Simulation summary

| crystal | case | theory | remark | result |
|---|---|---|---|---|
| reaction Sc(Me-amd)* + H* → Sc* + HMe-amd* on Sc/Si-terminated ScSi(010) (axes c < a < b) | HMe-amd: N,N'-dimethylacetamidine, Me-amd: N,N'-dimethylacetamidinate | rev-vdW-DF2 | the program warned about an electronic state | Sc-N distance in the transition state (breaking bond) 3.95 Å; N-H distance in the transition state (forming bond) 1.42 Å; magnitude of the transition state's imaginary frequency (rigid slab) 1118 cm-1; net Bader charge on the adsorbate in the transition state -0.54 e; zero-point correction to the forward barrier 0.02 eV |
| reaction Sc(CH3NC(CH3)NCH2)Cp2* → ScCp2* + CH3NC(CH3)NCH2* on Al/Sc-terminated Al3Sc(111) | - | rev-vdW-DF2 | the barrier may be far too high, as the path may not begin at the reactant's lowest pose | Sc-N distance in the transition state (breaking bond) 3.06 Å; magnitude of the transition state's imaginary frequency (rigid slab) 45 cm-1; net Bader charge on the adsorbate in the transition state -1.40 e; zero-point correction to the forward barrier 0.00 eV |